First-principles data

PBEsol0 predicts that MgZn3Hg2S6 (space group P1, No. 1) has a calculated Eg (direct) of 3.007 eV.

r²SCAN gives CaMoSe4 (space group I41/a, No. 88) an orientationally averaged effective hole mass (harmonic average) of 0.945 m0.

r²SCAN predicts that YZnGa (space group Imm2) (-2% uniaxial strain along [001]) has a near-Fermi-level density of states (DOS, window half-width ≈ 0.2 eV) of 0.569 states/eV per atom.

HSE06 gives Fe3Ni7 (space group C2/m, No. 12) ((001)-plane biaxial strain: +4.5%, cell clamped out of plane) a near-Fermi-level density of states (DOS, window half-width ≈ 0.2 eV) of 0.211 states/eV per atom, a spin polarization near the Fermi level of 11.09 % and a maximum spin magnetic moment on a single atom of 3.553 μ_B.

PBEsol predicts that Pb2Mg3S4Se (space group R3m, No. 160) has an orientationally averaged effective hole mass (harmonic average) of 1.948 m0.

HSE06 predicts that Gd2B3C2 (space group Cmmm, No. 65) (ε_[001] = +1.5%, uniaxial) has a net magnetization of 2.1 μ_B/atom.

SOGGA11 gives Ca2NdRuO6 (space group Fm-3m, No. 225) (keeping the Ba2NdRuO6 lattice) (remark: doubtful) a net magnetization of 0.0 μ_B/atom.

Experimentally, CdS (α, wurtzite, P63mc) has a formation enthalpy of -34.5 kcal/mol (298 K). PET-OMat-S+D3(BJ) (machine-learned potential) gives CdS (space group P3m1) a formation enthalpy of -0.7 eV/atom.